When Ca3In3Sn2VO14 [P321, no. 150] is calculated with PET-OMAD-S+D3(BJ) (machine-learned potential), the mean atomic volume is 13.8 A^3/atom.